Simulation summary

* hydroxylated alpha-phase Al$_{2}$O$_{3}$ (0001) with 15.3 × 10¹⁴ bridging OH groups per cm², surface O atom (bonded to 2 Al, and to Al of the adsorbate; level with the adsorbate-free surface's top heavy atom) beside the adsorbed product of the step O-AlMeCl* + O3 → O-AlCl(OOOMe)* (earlier: AlMe2Cl monomer binds at O-H and loses Me as CH4), θ = 0.73 nm⁻²: PBEsol ΔSCF on r2SCAN+rVV10 geometries (remark: its lab check passed, but had no case like this; the product may have lower forms) O 1s core-level binding energy (CLBE, from the surface's pre-adsorption vacuum level, aligned to one measured peak) 534.19 eV, O 1s chemical shift referenced to the substrate's own O 1s line -0.15 eV
* clean (100) surface of TiN, O atom (bonded to S, and to Ti of the surface; one of 2 alike) of intact adsorbed SO2, θ = 0.86 nm⁻²: r2SCAN ΔSCF on r2SCAN+rVV10 geometries (remark: its lab check passed, but had no case like this) O 1s binding energy (referenced to the Fermi level, calibrated to one measured line) 530.93 eV
* bare monoclinic-phase ZrO$_{2}$ (-111) substrate, O atom (bonded to C; 2.9 Å above the adsorbate-free surface's top heavy atom; one of 2 alike) of intact adsorbed W(CO)6, θ = 0.75 nm⁻²: HSE06 ΔSCF on r2SCAN+rVV10 geometries (remark: its lab check passed, but had no case like this) O 1s core-level binding energy (CLBE, from the surface's pre-adsorption vacuum level, aligned to one measured peak) 538.18 eV, O 1s chemical shift referenced to the substrate's own O 1s line 3.00 eV
* (101)-oriented α-cristobalite SiO$_{2}$ with a single-silanol surface concentration of 4.9 × 10¹⁴ cm⁻², surface O atom (bonded to H and Si, and to Sc of the adsorbate; 0.2 Å above the adsorbate-free surface's top heavy atom) beside intact adsorbed Sc(MeCp)3, θ = 0.61 nm⁻²: r2SCAN ΔSCF on r2SCAN+rVV10 geometries (remark: its lab check passed, but had no case like this; partly dissociated, with a bond stretched by over 18%) O 1s core-level binding energy (CLBE, from the surface's pre-adsorption vacuum level, aligned to one measured peak) 538.83 eV, O 1s chemical shift referenced to the substrate's own O 1s line 0.86 eV, initial-state component of the O 1s binding energy shift with respect to the substrate line 0.86 eV, final-state (screening) contribution to the O 1s binding energy shift from the substrate line 0.00 eV
* monoclinic HfO$_{2}$(-111) hydroxylated to 2.3 bridged and 2.3 terminal OH groups/nm², O atom (in C8H10O2Ru; bonded to C, and to Hf of the surface) of the adsorbed product of the step Ru(dmbd)(CO)3 → Ru(dmbd)(CO)2* + CO (dmbd = 2,3-dimethylbutadiene), θ = 0.76 nm⁻²: HSE06 ΔSCF on r2SCAN+rVV10 geometries (remark: its lab check passed, but had no case like this; the product may have lower forms) O 1s core-level binding energy (CLBE, from the surface's pre-adsorption vacuum level, aligned to one measured peak) 538.01 eV, O 1s chemical shift referenced to the substrate's own O 1s line 2.82 eV
* GaN(0001) with its top Ga layer fully capped by OH and H$_{2}$O in a 3:1 ratio, surface O atom (bonded to 2 H and Ga; donating 2 H bonds to O; 0.1 Å below the adsorbate-free surface's top heavy atom) beside the adsorbed product of the step O-H* + Si2Cl6 → O-Si(SiCl3)Cl2* + HCl (SiCl3 = trichlorosilyl), θ = 0.95 nm⁻²: HSE06 ΔSCF on r2SCAN+rVV10 geometries (remark: its lab check passed, but had no case like this; the slab has an unscreened polarization field; the surface is metastable, as it has a lower form; the slab's own field lowers the top's lines by roughly 0.2 eV against the substrate's; the product may have lower forms) O 1s core-level binding energy (CLBE, from the surface's pre-adsorption vacuum level, aligned to one measured peak) 538.10 eV
* non-crystalline InGaZnO$_{4}$ carrying 6.9 OH per nm² of surface, surface O atom (bonded to Ga and Zn, and to Hf of the adsorbate; 0.7 Å below the adsorbate-free surface's top heavy atom) beside the adsorbed product of the step O-Hf(NEtMe)3* + H2O → O-Hf(NEtMe)2(OH)* + HNEtMe (earlier: Hf(NEtMe)4 binds at O-H and loses NEtMe as HNEtMe), θ = 0.86 nm⁻²: HSE06 ΔSCF on r2SCAN+rVV10 geometries (remark: its lab check passed, but had no case like this; one small patch, and a learned potential made the glass; the surface is metastable, as it has a lower form; the product may have lower forms) O 1s core-level binding energy (CLBE, from the surface's pre-adsorption vacuum level, aligned to one measured peak) 534.93 eV, O 1s chemical shift referenced to the substrate's own O 1s line 0.40 eV
* clean (111) surface of Cu$_{2}$O, surface O atom (bonded to 3 Cu, and to Al of the adsorbate; 0.4 Å below the adsorbate-free surface's top heavy atom) beside reacted AlMe3 (split into CH3Al (on O), CH3 (on O) and CH3CuO (with CuO from the slab, with no bond to the surface)), θ = 0.81 nm⁻²: r2SCAN ΔSCF on r2SCAN+rVV10 geometries (remark: its lab check passed, but had no case like this; another termination may be more stable; the surface is metastable, as it has a lower form; includes a rearrangement of the slab; other products may be lower) O 1s core-level binding energy (CLBE, from the surface's pre-adsorption vacuum level, aligned to one measured peak) 535.73 eV, O 1s chemical shift referenced to the substrate's own O 1s line 0.00 eV, initial-state component of the O 1s binding energy shift with respect to the substrate line -0.44 eV, final-state (screening) contribution to the O 1s binding energy shift from the substrate line 0.44 eV
* hydroxylated (0001) surface of wurtzite ZnO with 5.6 bridging OH groups per nm², surface O atom (bonded to H and Zn, and to Sn of the adsorbate; donating an H bond to O; 0.6 Å above the adsorbate-free surface's top heavy atom) beside the adsorbed product of the step O-SnMe(NMe2)2* + H2O → O-SnMe(NMe2)(OH)* + HNMe2 (earlier: SnMe(NMe2)3 binds at O-H and loses NMe2 as HNMe2), θ = 0.92 nm⁻²: r2SCAN ΔSCF on r2SCAN+rVV10 geometries (remark: its lab check passed, but had no case like this; the slab has an unscreened polarization field; the slab's own field lowers the top's lines by roughly 0.2 eV against the substrate's; the product may have lower forms) O 1s core-level binding energy (CLBE, from the surface's pre-adsorption vacuum level, aligned to one measured peak) 534.37 eV, O 1s chemical shift referenced to the substrate's own O 1s line 1.09 eV, initial-state component of the O 1s binding energy shift with respect to the substrate line 0.18 eV
* adsorbate-free β-Si$_{3}$N$_{4}$(0001), O atom (bonded to C, and to Si of the surface; O-C 1.33 Å, O-surface Si 1.71 Å; one of 2 alike) of intact adsorbed dicobalt hexacarbonyl tert-butylacetylene, θ = 0.67 nm⁻²: PBEsol ΔSCF on r2SCAN+rVV10 geometries (remark: its lab check passed, but had no case like this; the surface is metastable, as it has a lower form; partly dissociated, with a bond stretched by over 18%; at best metastable, as a reacted form is lower; a bond of the surface opens; less sure, as electrons probably drifted into a level that the hole pulls down) O 1s core-level binding energy (CLBE, from the surface's pre-adsorption vacuum level, aligned to one measured peak) 537.70 eV
* monoclinic HfO2(010) between TiN(001) electrodes with 7.5 more O per nm², O atom (bonded to 2 Ti at 1.92 to 2.11 Å and 1 Hf at 2.07 Å; 2.9 Å from the defect's centre; 1.8 Å into the monoclinic HfO2(010) from the electrode's outer plane) at N on O's site (1.5 Å into the monoclinic HfO2(010) from the electrode's outer plane) in a stack: LAK ΔSCF on r2SCAN geometries (remark: atoms' shifts narrowly missed their lab check; one small model of the interface; includes a wider rearrangement of the stack; the oxide's binding energies are probably too high) O 1s BE (vs. E$_{F}$, calibrated to one measured line) 529.40 eV
* bare bixbyite In2O3(111), surface O atom (bonded to In, and to C of the adsorbate; 1.0 Å above the adsorbate-free surface's top heavy atom) beside intact adsorbed HCOOH, coverage 0.56 per nm²: PBEsol ΔSCF on r2SCAN+rVV10 geometries (remark: at best metastable, as a reacted form is lower; a bond of the surface opens) O 1s core-level binding energy (CLBE, from the surface's pre-adsorption vacuum level, aligned to one measured peak) 535.64 eV, O 1s chemical shift referenced to the substrate's own O 1s line 0.53 eV
* bare Pt(111), O atom (in OH; bonded to H, and to 2 Pt of the surface; donating an H bond to O) of reacted H2O2 (split into 2 × OH (on Pt)), coverage 0.94 per nm²: r2SCAN ΔSCF on r2SCAN+rVV10 geometries (remark: other products may be lower) O 1s binding energy (referenced to the Fermi level, calibrated to one measured line) 529.82 eV
* hydroxylated β-Ga$_{2}$O$_{3}$(010) (5.8 terminal OH/nm², 5.8 bridging OH/nm²), surface O atom (bonded to H and Ga, and to Mg of the adsorbate; 0.2 Å below the adsorbate-free surface's top heavy atom; one of 2 alike) beside the adsorbed product of the step O-H* + MgCp2 → O-Mg(C5H5)* + CpH, θ = 0.73 nm⁻²: r2SCAN ΔSCF on r2SCAN+rVV10 geometries (remark: its lab check passed, but had no case like this; the product may have lower forms) O 1s core-level binding energy (CLBE, from the surface's pre-adsorption vacuum level, aligned to one measured peak) 537.06 eV, O 1s chemical shift referenced to the substrate's own O 1s line 1.32 eV, initial-state component of the O 1s binding energy shift with respect to the substrate line 0.23 eV, final-state (screening) contribution to the O 1s binding energy shift from the substrate line 1.09 eV
* hydroxyl-covered anatase TiO$_{2}$(001) with a terminal OH density of 4.7 × 10¹⁴ cm⁻², surface O atom (bonded to O and 2 Ti; 1.3 Å below the adsorbate-free surface's top heavy atom) beside reacted F2 (split into 2 × F (on Ti)), θ = 0.78 nm⁻²: HSE06 ΔSCF on r2SCAN+rVV10 geometries (remark: its lab check passed, but had no case like this; the real surface's full reconstruction is left out; other products may be lower; less sure, as electrons probably drifted into a level that the hole pulls down) O 1s core-level binding energy (CLBE, from the surface's pre-adsorption vacuum level, aligned to one measured peak) 538.64 eV, O 1s chemical shift referenced to the substrate's own O 1s line 2.88 eV
* unfunctionalized (0001) face of hexagonal La$_{2}$O$_{3}$, O atom (bonded to C, and to La of the surface; accepting an H bond from O) of intact adsorbed hexafluoroacetylacetone (enol), θ = 0.83 nm⁻²: r2SCAN ΔSCF on r2SCAN+rVV10 geometries (remark: its lab check passed, but had no case like this; a little less sure, as it converged slowly) O 1s core-level binding energy (CLBE, from the surface's pre-adsorption vacuum level, aligned to one measured peak) 535.93 eV